With DFT (PBE), we obtain for a (110)-oriented K3GaP2 surface (C2/c) (14.6 Å film) a mean distance to the nearest neighbour of 2.717 Å, a distance between the film's outermost nuclei of 11.76 Å and a shortest distance between two atoms of 2.164 Å.

With rev-vdW-DF2, we obtain for a 2D form of Ge2SSe (Pmc2_1) (3 layers) a mean distance to the nearest neighbour of 2.485 Å, a height between the outermost atoms of 13.40 Å and a mean spacing of the layers of 5.387 Å.